Computed values

PBEsol gives the perovskite phase of KTaO3 ((001) epitaxial film at a biaxial misfit strain of -3%, P4mm phase, pseudocubic axes chosen so that a ≤ b) (remark: not checked against measurements; functionals give different space groups; the soft mode is very sensitive to the pseudopotentials) an ionic polarization calculated from formal charges of 29.1 μC/cm2.
LDA predicts that rutile TiO2 with 2 Gd for Ti and 1 O vacancy in 16 formula units (lowest arrangement found, stress-free, space group P1, the ideal rutile cell's axes a ≤ b) (remark: not checked against measurements; the rutile cell is partly reconstructed; the rutile cell can't hold a distortion that may lower it; the cell is polar, so this may be a frozen ferroelectric's response; undoped rutile TiO2 comes out much too soft; includes local shifts around the defects) has an ionic polarization calculated from formal charges of 10.6 μC/cm2.